Task: estimate the DFT-PBEsol result for ScNbB₃ (001) [No. 63] (9.3 Å thin film).
Answer: E_surf 3.50 J m⁻²

Q: What does DFT-PBEsol give for the (100) surface of SrMgAu5 [I-4m2] (3.6 Å film)?
A: The E_surf is 1.13 J m⁻².

Task: estimate the hybrid DFT (HSE06) result for NiB₄ (112̄0) [No. 166] (5.8 Å thin film) (remark: doubtful: it includes the strain energy of another functional's geometry).
Answer: E_surf 2.48 J m⁻²

Q: What does PET-OMat-S (machine-learned potential) give for the (100) surface of Sr3Cr2O8 [C2] (4.3 Å film)?
A: The E_surf is 0.70 J m⁻².